DFT results

harmonic transition-state theory on RPBE//rev-vdW-DF2 gives the reaction MoH((CH3)3CN)2Cl* → Mo((CH3)3CN)2Cl* + H* on Mo(110) (remark: a ligand is bound by another atom than usual) a log10 of the forward rate constant in s⁻¹ (200 °C) of 8.6, a log10 of the forward rate constant in s⁻¹ (300 °C) of 9.4 and a log10 of the forward rate constant in s⁻¹ (400 °C) of 10.0.

harmonic transition-state theory on rev-vdW-DF2 gives dissociation of adsorbed SiF<sub>3</sub>N(CH<sub>3</sub>)<sub>2</sub> into adsorbed SiF<sub>2</sub>N(CH<sub>3</sub>)<sub>2</sub> and an adsorbed F atom on Si-terminated IrSi(011) (axes b < a < c) (remark: this method missed its lab check on barriers; the saddle is mainly another motion than the bond's breaking) a log10 of the forward rate constant in s⁻¹ (200 °C) of 10.5, a log10 of the forward rate constant in s⁻¹ (300 °C) of 10.7, a log10 of the forward rate constant in s⁻¹ (400 °C) of 10.9, a log10 of the backward rate constant in s⁻¹ (300 °C, per site at unit coverages) of -3.1 and a log10 of the reaction probability per collision from the gas (300 °C) of -0.1.

harmonic transition-state theory on rev-vdW-DF2 predicts that the reaction Ru(PhEt)(chd)* + O* → Ru(chd)* + cyclo[C(CH2CH3)CH(O)CHCHCHCH]* on Ru(10-15) (PhEt: ethylbenzene, chd: 1,3-cyclohexadiene) (remark: this method missed its lab check on barriers; a bond is so stretched that an adsorbate may be little more than its pieces; the saddle is only one stage's, and another may be higher; the barrier may be far too high, as the path may not begin at the reactant's lowest pose; the path may not begin at the reactant's pose; DFT didn't follow the whole path) has a log10 of the forward rate constant in s⁻¹ (200 °C, per site at unit coverages) of -15.2, a log10 of the forward rate constant in s⁻¹ (300 °C, per site at unit coverages) of -10.3 and a log10 of the forward rate constant in s⁻¹ (400 °C, per site at unit coverages) of -6.8.

harmonic transition-state theory on RPBE//rev-vdW-DF2 predicts that loss of one Cl atom from adsorbed SiH<sub>2</sub>Cl to the surface, forming SiH<sub>2</sub>* and Cl*, on Si-terminated NiSi<sub>2</sub>(111) has a log10 of the forward rate constant in s⁻¹ (200 °C) of 3.9, a log10 of the forward rate constant in s⁻¹ (300 °C) of 5.3, a log10 of the forward rate constant in s⁻¹ (400 °C) of 6.3 and a log10 of the backward rate constant in s⁻¹ (300 °C, per site at unit coverages) of 5.3.

harmonic transition-state theory on RPBE//rev-vdW-DF2 gives the reaction Ta(N(CH3)2)(NH)* + H* → Ta(NH)* + HN(CH3)2* on N-terminated ε-TaN(10-11) (remark: the saddle is only one stage's, and another may be higher; DFT didn't follow the whole path) a log10 of the forward rate constant in s⁻¹ (200 °C, per site at unit coverages) of -7.7, a log10 of the forward rate constant in s⁻¹ (300 °C, per site at unit coverages) of -3.9, a log10 of the forward rate constant in s⁻¹ (400 °C, per site at unit coverages) of -1.3 and a log10 of the backward rate constant in s⁻¹ (300 °C, per site at unit coverages) of 3.9.

harmonic transition-state theory on rev-vdW-DF2 gives the fragmentation of adsorbed SiH<sub>3</sub>SiHSiH<sub>3</sub> into SiH<sub>3</sub>SiH and SiH<sub>3</sub> adspecies on Si-terminated CoSi<sub>2</sub>(111) (remark: this method missed its lab check on barriers; a bond is so stretched that an adsorbate may be little more than its pieces; the saddle has no imaginary mode on a rigid slab) a log10 of the forward rate constant in s⁻¹ (200 °C) of 11.0, a log10 of the forward rate constant in s⁻¹ (300 °C) of 11.3 and a log10 of the forward rate constant in s⁻¹ (400 °C) of 11.5.

harmonic transition-state theory on r2SCAN+rVV10//rev-vdW-DF2 gives CH<sub>3</sub>N(CH)CH* → CH<sub>3</sub>NCH* + CH* on Al/Ir-terminated IrAl(110) (remark: the same calculation in rev-vdW-DF2 missed its lab check on barriers) a log10 of the forward rate constant in s⁻¹ (200 °C) of -2.9, a log10 of the forward rate constant in s⁻¹ (300 °C) of -0.2, a log10 of the forward rate constant in s⁻¹ (400 °C) of 1.8 and a log10 of the backward rate constant in s⁻¹ (300 °C, per site at unit coverages) of 2.3.

harmonic transition-state theory on r2SCAN+rVV10//rev-vdW-DF2 gives the reaction Ni(CH3C(O)CC(CH3)O)(acac)* → Ni(acac)* + CH3C(O)CC(CH3)O* on Al/Ni-terminated NiAl(110) (acac: acetylacetonate) (remark: the same calculation in rev-vdW-DF2 missed its lab check on barriers; no saddle was found on the path) a log10 of the forward rate constant in s⁻¹ (200 °C) of 10.4, a log10 of the forward rate constant in s⁻¹ (300 °C) of 11.0, a log10 of the forward rate constant in s⁻¹ (400 °C) of 11.4 and a log10 of the backward rate constant in s⁻¹ (300 °C, per site at unit coverages) of 11.0.

harmonic transition-state theory on RPBE//rev-vdW-DF2 gives the decomposition of chemisorbed or physisorbed SiHI<sub>3</sub> to surface-bound SiI<sub>3</sub> and H on Ni/Si-terminated NiSi(111) (remark: further bonds break past the saddle; the reactant is unbound in this method, so this means little) a log10 of the forward rate constant in s⁻¹ (200 °C) of 10.7, a log10 of the forward rate constant in s⁻¹ (300 °C) of 11.0 and a log10 of the forward rate constant in s⁻¹ (400 °C) of 11.2.

harmonic transition-state theory on r2SCAN+rVV10//rev-vdW-DF2 gives the reaction TaH(Cp)* → TaH* + (Cp)* on Si-terminated TaSi2(10-12) (remark: the same calculation in rev-vdW-DF2 missed its lab check on barriers) a log10 of the forward rate constant in s⁻¹ (200 °C) of -20.1, a log10 of the forward rate constant in s⁻¹ (300 °C) of -14.3 and a log10 of the forward rate constant in s⁻¹ (400 °C) of -10.2.

harmonic transition-state theory on r2SCAN+rVV10//rev-vdW-DF2 predicts that the reaction CH3NC(CH3)NCHO* → CH3NC(CH3)NCO* + H* on Cu(111) (remark: the same calculation in rev-vdW-DF2 missed its lab check on barriers) has a log10 of the forward rate constant in s⁻¹ (200 °C) of 2.2, a log10 of the forward rate constant in s⁻¹ (300 °C) of 4.2, a log10 of the forward rate constant in s⁻¹ (400 °C) of 5.7 and a log10 of the backward rate constant in s⁻¹ (300 °C, per site at unit coverages) of 8.2.

harmonic transition-state theory on optB88-vdW//rev-vdW-DF2 predicts that the decomposition of chemisorbed or physisorbed C<sub>2</sub>H<sub>5</sub> to surface-bound C<sub>2</sub>H<sub>4</sub> and H on N/Ti-terminated TiN(100) (remark: the same calculation in rev-vdW-DF2 missed its lab check on barriers) has a log10 of the forward rate constant in s⁻¹ (200 °C) of 1.5, a log10 of the forward rate constant in s⁻¹ (300 °C) of 3.6, a log10 of the forward rate constant in s⁻¹ (400 °C) of 5.0 and a log10 of the backward rate constant in s⁻¹ (300 °C, per site at unit coverages) of 9.4.

harmonic transition-state theory on r2SCAN+rVV10//rev-vdW-DF2 gives the reaction CH* → C* + H* on Mo/Si-terminated tetragonal MoSi2(110) (remark: the same calculation in rev-vdW-DF2 missed its lab check on barriers) a log10 of the forward rate constant in s⁻¹ (200 °C) of -4.5, a log10 of the forward rate constant in s⁻¹ (300 °C) of -1.3, a log10 of the forward rate constant in s⁻¹ (400 °C) of 0.9 and a log10 of the backward rate constant in s⁻¹ (300 °C, per site at unit coverages) of 5.5.

harmonic transition-state theory on rev-vdW-DF2 gives the reaction Rh(acac)(CO)2* + O* → Rh(acac)(CO)* + CO2* on Rh(111) precovered with 5.1 O per nm² (1.57 nm² cell, acac: acetylacetonate) (remark: this method missed its lab check on clean surfaces' barriers; the barrier may be too low, as DFT didn't follow the whole path; DFT didn't follow the whole path; may be too fast, as any rise to the separated fragments isn't counted) a log10 of the forward rate constant in s⁻¹ (200 °C, per site at unit coverages) of -1.1, a log10 of the forward rate constant in s⁻¹ (300 °C, per site at unit coverages) of 1.4 and a log10 of the forward rate constant in s⁻¹ (400 °C, per site at unit coverages) of 3.2.

harmonic transition-state theory on optB88-vdW//rev-vdW-DF2 gives the reaction HF* → F* + H* on Ir(111) (remark: the same calculation in rev-vdW-DF2 missed its lab check on barriers) a log10 of the forward rate constant in s⁻¹ (200 °C) of 6.7, a log10 of the forward rate constant in s⁻¹ (300 °C) of 7.5, a log10 of the forward rate constant in s⁻¹ (400 °C) of 8.0, a log10 of the backward rate constant in s⁻¹ (300 °C, per site at unit coverages) of 7.8 and a log10 of the reaction probability per collision from the gas (300 °C) of -4.4.

harmonic transition-state theory on rev-vdW-DF2 gives the reaction AlH3F* → AlH2F* + H* on Al-terminated Al3Ta(110) (remark: this method missed its lab check on barriers; only an estimate, as no saddle converged) a log10 of the forward rate constant in s⁻¹ (200 °C) of 12.8, a log10 of the forward rate constant in s⁻¹ (300 °C) of 13.0, a log10 of the forward rate constant in s⁻¹ (400 °C) of 13.1 and a log10 of the backward rate constant in s⁻¹ (300 °C, per site at unit coverages) of 13.1.

harmonic transition-state theory on rev-vdW-DF2 gives the reaction MoO2(NH)Cl* → MoO2(HCl)N* on Mo/N-terminated β-Mo2N(001) (remark: this method missed its lab check on barriers; the program warned about an electronic state) a log10 of the forward rate constant in s⁻¹ (200 °C) of -9.2, a log10 of the forward rate constant in s⁻¹ (300 °C) of -5.1 and a log10 of the forward rate constant in s⁻¹ (400 °C) of -2.2.

harmonic transition-state theory on r2SCAN+rVV10//rev-vdW-DF2 predicts that the reaction cyclo[CH2CH2CH2CH2CH]* → cyclo[CH2CH2CH2CHCH]* + H* on Si-terminated HfSi(210) (axes b < c < a) (remark: the same calculation in rev-vdW-DF2 missed its lab check on barriers) has a log10 of the forward rate constant in s⁻¹ (200 °C) of 9.5, a log10 of the forward rate constant in s⁻¹ (300 °C) of 10.1, a log10 of the forward rate constant in s⁻¹ (400 °C) of 10.6 and a log10 of the backward rate constant in s⁻¹ (300 °C, per site at unit coverages) of 9.2.

harmonic transition-state theory on r2SCAN+rVV10//rev-vdW-DF2 predicts that the reaction Al(CH3CH(CH2)CH3)(CH2CHCH2)* → Al(CH3CH(CH2)CH3)* + CH2CHCH2* on Al/Rh-terminated RhAl(110) (remark: the same calculation in rev-vdW-DF2 missed its lab check on barriers) has a log10 of the forward rate constant in s⁻¹ (200 °C) of 10.6, a log10 of the forward rate constant in s⁻¹ (300 °C) of 10.8, a log10 of the forward rate constant in s⁻¹ (400 °C) of 11.0 and a log10 of the backward rate constant in s⁻¹ (300 °C, per site at unit coverages) of 6.9.

harmonic transition-state theory on RPBE//rev-vdW-DF2 predicts that CHCCH dissociation into CHC and CH on the Si-terminated (011) surface of PtSi (lattice axes b < a < c) has a log10 of the forward rate constant in s⁻¹ (200 °C) of -17.0, a log10 of the forward rate constant in s⁻¹ (300 °C) of -11.6 and a log10 of the forward rate constant in s⁻¹ (400 °C) of -7.7.

harmonic transition-state theory on optB88-vdW//rev-vdW-DF2 gives the reaction Mo(Cp)* → Mo(cyclo[CCHCHCHCH])* + H* on Si-terminated Mo3Si(110) (remark: the same calculation in rev-vdW-DF2 missed its lab check on barriers) a log10 of the forward rate constant in s⁻¹ (200 °C) of -4.5, a log10 of the forward rate constant in s⁻¹ (300 °C) of -1.6, a log10 of the forward rate constant in s⁻¹ (400 °C) of 0.4 and a log10 of the backward rate constant in s⁻¹ (300 °C, per site at unit coverages) of 4.2.

harmonic transition-state theory on r2SCAN+rVV10//rev-vdW-DF2 gives CHNH* -> CNH* + H* on γ-TiAl(110) with Al termination (remark: the same calculation in rev-vdW-DF2 missed its lab check on barriers; the slab's lower magnetic state isn't used) a log10 of the forward rate constant in s⁻¹ (200 °C) of 11.3, a log10 of the forward rate constant in s⁻¹ (300 °C) of 11.7, a log10 of the forward rate constant in s⁻¹ (400 °C) of 11.9 and a log10 of the backward rate constant in s⁻¹ (300 °C, per site at unit coverages) of 7.3.

harmonic transition-state theory on RPBE//rev-vdW-DF2 gives the breakup of surface-bound CH<sub>3</sub>CCH<sub>3</sub> into surface-bound CH<sub>3</sub>CCH<sub>2</sub> and H fragments on (021)-oriented, Si-terminated C49 TiSi<sub>2</sub> (crystal axes chosen so that a < c < b) a log10 of the forward rate constant in s⁻¹ (200 °C) of 7.8, a log10 of the forward rate constant in s⁻¹ (300 °C) of 8.7, a log10 of the forward rate constant in s⁻¹ (400 °C) of 9.3 and a log10 of the backward rate constant in s⁻¹ (300 °C, per site at unit coverages) of 6.2.

harmonic transition-state theory on r2SCAN+rVV10//rev-vdW-DF2 predicts that c-[C(CHCH<sub>2</sub>)CHCHCHCH]* + O* → c-[C(CHCH)CHCHCHCH]* + OH* on Co(0001) (remark: the same calculation in rev-vdW-DF2 missed its lab check on barriers) has a log10 of the forward rate constant in s⁻¹ (200 °C, per site at unit coverages) of 5.3, a log10 of the forward rate constant in s⁻¹ (300 °C, per site at unit coverages) of 6.7, a log10 of the forward rate constant in s⁻¹ (400 °C, per site at unit coverages) of 7.7 and a log10 of the backward rate constant in s⁻¹ (300 °C, per site at unit coverages) of 6.4.

harmonic transition-state theory on RPBE//rev-vdW-DF2 predicts that H loss from cyclo[CH(SiH)CHCHCHCH]* to the surface, giving cyclo[CH(Si)CHCHCHCH]* + H*, on Co/Si-terminated CoSi(100) has a log10 of the forward rate constant in s⁻¹ (200 °C) of 10.4, a log10 of the forward rate constant in s⁻¹ (300 °C) of 11.0 and a log10 of the forward rate constant in s⁻¹ (400 °C) of 11.4.

harmonic transition-state theory on optB88-vdW//rev-vdW-DF2 gives the reaction cyclo[CH(SiI3)CHCHCHCH]* → cyclo[CH(SiI2)CHCHCHCH]* + I* on Si-terminated TiSi(210) (axes b < c < a) (remark: the same calculation in rev-vdW-DF2 missed its lab check on barriers; the saddle is mainly another motion than the bond's breaking) a log10 of the forward rate constant in s⁻¹ (200 °C) of 11.3, a log10 of the forward rate constant in s⁻¹ (300 °C) of 11.3, a log10 of the forward rate constant in s⁻¹ (400 °C) of 11.3, a log10 of the backward rate constant in s⁻¹ (300 °C, per site at unit coverages) of 1.4 and a log10 of the reaction probability per collision from the gas (300 °C) of 0.0.

harmonic transition-state theory on rev-vdW-DF2 predicts that the reaction AlCpI2* → AlCpI* + I* on Al-terminated Al3Ti(110) (remark: this method missed its lab check on barriers; no saddle was found on the path) has a log10 of the forward rate constant in s⁻¹ (200 °C) of 12.8, a log10 of the forward rate constant in s⁻¹ (300 °C) of 12.9, a log10 of the forward rate constant in s⁻¹ (400 °C) of 13.1, a log10 of the backward rate constant in s⁻¹ (300 °C, per site at unit coverages) of 13.1 and a log10 of the reaction probability per collision from the gas (300 °C) of 0.0.

harmonic transition-state theory on r2SCAN+rVV10//rev-vdW-DF2 gives the elementary step SiCl<sub>3</sub>OCH(CH<sub>2</sub>N(CH<sub>3</sub>)<sub>2</sub>)(CH<sub>3</sub>)* → SiCl<sub>2</sub>OCH(CH<sub>2</sub>N(CH<sub>3</sub>)<sub>2</sub>)(CH<sub>3</sub>)* + Cl* on the nickel-terminated (100) surface of δ-Ni<sub>2</sub>Si (lattice parameters b < a < c) (remark: the same calculation in rev-vdW-DF2 missed its lab check on barriers; it probably has a faster way to split; DFT didn't follow the whole path) a log10 of the forward rate constant in s⁻¹ (200 °C) of 9.1, a log10 of the forward rate constant in s⁻¹ (300 °C) of 9.6, a log10 of the forward rate constant in s⁻¹ (400 °C) of 10.0, a log10 of the backward rate constant in s⁻¹ (300 °C, per site at unit coverages) of -3.7 and a log10 of the reaction probability per collision from the gas (300 °C) of 0.0.

harmonic transition-state theory on r2SCAN+rVV10//rev-vdW-DF2 predicts that the surface reaction cyclo[CH(SiI)CHCHCHCH]* → cyclo[CH(Si)CHCHCHCH]* + I* over the Si-terminated (10-12) plane of NbSi<sub>2</sub> (remark: the same calculation in rev-vdW-DF2 missed its lab check on barriers) has a log10 of the forward rate constant in s⁻¹ (200 °C) of 8.9, a log10 of the forward rate constant in s⁻¹ (300 °C) of 10.0, a log10 of the forward rate constant in s⁻¹ (400 °C) of 10.7 and a log10 of the backward rate constant in s⁻¹ (300 °C, per site at unit coverages) of 2.7.

harmonic transition-state theory on r2SCAN+rVV10//rev-vdW-DF2 gives the reaction AlH2(Me-amd)* → AlH(Me-amd)* + H* on Al-terminated θ-CuAl2(001) (Me-amd: N,N'-dimethylacetamidinate) (remark: the same calculation in rev-vdW-DF2 missed its lab check on barriers) a log10 of the forward rate constant in s⁻¹ (200 °C) of 6.4, a log10 of the forward rate constant in s⁻¹ (300 °C) of 7.7, a log10 of the forward rate constant in s⁻¹ (400 °C) of 8.6, a log10 of the backward rate constant in s⁻¹ (300 °C, per site at unit coverages) of 13.1 and a log10 of the reaction probability per collision from the gas (300 °C) of 0.0.

harmonic transition-state theory on RPBE//rev-vdW-DF2 predicts that CHCHO(a) → CHCO(a) + H(a) on the W(110) facet has a log10 of the forward rate constant in s⁻¹ (200 °C) of 8.7, a log10 of the forward rate constant in s⁻¹ (300 °C) of 9.4, a log10 of the forward rate constant in s⁻¹ (400 °C) of 10.0 and a log10 of the backward rate constant in s⁻¹ (300 °C, per site at unit coverages) of 2.3.